Simulation summary

Crystal & Symmetry & Theory & Result \\
\hline
Y3RuAu2 & P4/mmm & r2SCAN meta-GGA & reflectance at 450 nm 38 %; reflectance at 550 nm 53 %; reflectance at 633 nm 50 %; reflectance at 650 nm 51 % \\
(CS2)(S12) & R-3m & r2SCAN+rVV10 & density-of-states mass of conduction electrons 0.65 m_e; N_c at 300 K 1.3e+19 per cm³; energy of the next conduction band above the lowest one 0.39 eV; hole effective mass m_p* 3.1 m_e; DOS effective mass m*_DOS (holes) 6.3 m_e; effective density of states in the valence band at 300 K 4e+20 per cm³ \\
CrIrO4 & Cmmm & r2SCAN+U & abs. cross section per particle volume (small sphere in water, 400–700 nm) 12 μm²/μm³; abs. cross section per particle volume (small sphere in water, 700–1350 nm) 11 μm²/μm³ \\
ScPdSn4 & I4/mcm & r2SCAN meta-GGA & absolute value of the nuclear quadrupole coupling constant of palladium 21.6 MHz; highest Pd NQR frequency 6.49 MHz; electric field gradient (EFG) V_zz at tin nuclei -8.84 ×10²¹ V/m²; (V_xx − V_yy)/V_zz at the Sn site 1 \\
Tl2YNpSe4 & P2/m & r2SCAN+rVV10 & convex hull distance ΔE_hull 3 meV/atom; E_coh 4.58 eV per atom; ρ_calc 7.44 g/cc; formation enthalpy with spin-orbit coupling -1.423 eV per atom \\
Nd3GaO6 & Cmc2_1 & r2SCAN meta-GGA & energy spacing of the two uppermost valence bands 0.11 eV \\
CH4O2N2 & P2_12_12_1 & r2SCAN+rVV10 & pressure derivative of the band gap -51.4 meV/GPa; theoretical band gap volume deformation potential 1.61 eV; theoretical logarithmic volume derivative of the minimum direct bandgap 1.51 eV; bulk modulus B 31.3 GPa \\
Rb2H7P3O9 & P-1 & r2SCAN meta-GGA & Rb 4p orbital occupancy per atom 6.0; VBM-referenced center of mass of the occupied Rb 4p partial DOS -7.66 eV; H 1s orbital occupancy per atom 0.7; VBM-referenced center of mass of the occupied H 1s partial DOS -4.51 eV; P 3p orbital occupancy per atom 1.5; VBM-referenced center of mass of the occupied P 3p partial DOS -4.79 eV \\
BiF3 & Pnma & r2SCAN meta-GGA & theoretical logarithmic volume derivative of the minimum direct bandgap -5.70 eV; bulk modulus B 39.9 GPa \\
Ba3ScTi2O9 & P-3m1 & r2SCAN meta-GGA & O 2p orbital occupancy per atom 5.1; occupied O 2p band centre relative to E_F -1.83 eV \\
Ac2P3N7 & C2/c & HSE06 hybrid DFT & theoretical E_gap 4.2 eV \\
ordered Mg0.5Zn0.5Rh & P4/mmm & r2SCAN meta-GGA & distance between the nearest magnesium and rhodium atoms 2.62 Å; distance between the nearest rhodium and zinc atoms 2.62 Å \\
La2MgGa7 & P-4m2 & r2SCAN meta-GGA & La 5d orbital occupancy per atom 2.1; occupied La 5d band centre relative to E_F -2.67 eV; La 4f orbital occupancy per atom 0.2; occupied La 4f band centre relative to E_F -1.52 eV; Ga 4s orbital occupancy per atom 1.0; occupied Ga 4s band centre relative to E_F -7.05 eV \\
Ti5S8 & C2/m & HSE06 hybrid DFT & electron effective mass along the lightest direction 0.49 m_e; m_e* (heaviest direction) 3.9 m_e; density-of-states mass of conduction electrons 1.4 m_e; N_c at 300 K 4e+19 per cm³; hole effective mass m_p* 0.58 m_e; m_h* in the lightest direction 0.42 m_e \\
PbAuAsO4 & P2/c & r2SCAN meta-GGA & convex hull distance ΔE_hull 15 meV/atom; E_coh 4.06 eV per atom; ρ_calc 7.48 g/cc; formation enthalpy with spin-orbit coupling -1.077 eV per atom \\
SrAu2Zn3 & P6/mmm & r2SCAN meta-GGA & enthalpy of formation -0.5 eV per atom \\
Gd3MnAlS7 & P6_3 & r2SCAN shifted to the HSE06 gap & long-wavelength index of refraction 2.49; electronic contribution to the dielectric constant 6.19; n(589 nm) 2.63; optical birefringence (λ → ∞) 0.024; double refraction for 589 nm light 0.041; V_d 12 \\
EuAmZrVO6 & Cm & r2SCAN+U & density of electronic states at ε_F 0.84 per eV per atom \\
weberite-type Ag2CoGaF7 & - & r2SCAN+U & absolute value of the nuclear quadrupole coupling constant of gallium 8.11 MHz; highest Ga NQR frequency 4.15 MHz \\
Ba4InSbO8 & Cmmm & r2SCAN meta-GGA & pressure derivative of the band gap 60.4 meV/GPa; theoretical band gap volume deformation potential -6.32 eV; theoretical logarithmic volume derivative of the minimum direct bandgap -6.85 eV; bulk modulus B 105 GPa \\
Hf3Pd2Al4 & C2/m & r2SCAN meta-GGA & distance between the nearest palladium and aluminum atoms 2.51 Å; distance between the nearest hafnium and palladium atoms 2.81 Å; distance between the nearest hafnium and aluminum atoms 2.87 Å \\
TiP2S8 & P-4n2 & r2SCAN+rVV10 & average volume per atom 24 Å³ per atom \\
Ca6Pt5 & Immm & r2SCAN meta-GGA & mean atoms-in-molecules (AIM) basin volume for Ca 13.7 Å3; mean atoms-in-molecules (AIM) basin volume for Pt 33.6 Å3 \\
Rb6Br5 & C2/m & r2SCAN+rVV10 & Rb 4p orbital occupancy per atom 6.0; occupied Rb 4p band centre relative to E_F -13.09 eV; Br 4p orbital occupancy per atom 5.8; occupied Br 4p band centre relative to E_F -4.70 eV \\
ZrCu7Al5 & Imm2 & r2SCAN meta-GGA & mean atoms-in-molecules (AIM) basin volume for Zr 15.3 Å3; mean atoms-in-molecules (AIM) basin volume for Cu 15.3 Å3; mean atoms-in-molecules (AIM) basin volume for Al 10.8 Å3 \\
Ba3Cu2Ga4 & P-6m2 & r2SCAN meta-GGA & NN Cu–Cu separation 2.52 Å; distance between the nearest copper and gallium atoms 2.52 Å; NN Ga–Ga separation 2.52 Å; distance between the nearest barium and copper atoms 3.38 Å; distance between the nearest barium and gallium atoms 3.52 Å \\
NbFeIr2 & P4/mmm & r2SCAN meta-GGA & total DOS at the Fermi energy calculated with SOC 0.45 per eV per atom; cohesive energy including spin-orbit coupling 6.39 eV per atom \\
MnNiRhAl & F-43m & r2SCAN meta-GGA & interband part of Im ε(ω) at a photon energy of 3 eV 12; interband part of Im ε(ω) at a photon energy of 5 eV 8.6 \\
AuScTe2 & Amm2 & r2SCAN+rVV10 & elastic modulus c44 20.6 GPa; elastic modulus c55 23.8 GPa; elastic modulus c66 61.5 GPa \\
YMgCuZn & F-43m & r2SCAN meta-GGA & CIELAB lightness L* 66; redness (a*) 23; b* value -5; CIELAB chroma C* 23 \\
ScZr2Ru4Ga & R-3m & r2SCAN meta-GGA & absolute value of the nuclear quadrupole coupling constant of zirconium 3.21 MHz; highest Zr NQR frequency 0.964 MHz; electric field gradient (EFG) V_zz at gallium nuclei -1.42 ×10²¹ V/m²; (V_xx − V_yy)/V_zz at the Ga site 0.00; absolute value of the nuclear quadrupole coupling constant of gallium 5.88 MHz; highest Ga NQR frequency 2.94 MHz \\
RbScGeS3 & P21/m & r2SCAN+rVV10 & mean atoms-in-molecules (AIM) basin volume for Rb 27.2 Å3; mean atoms-in-molecules (AIM) basin volume for Sc 10.0 Å3; mean atoms-in-molecules (AIM) basin volume for Ge 17.2 Å3; mean atoms-in-molecules (AIM) basin volume for S 30.9 Å3 \\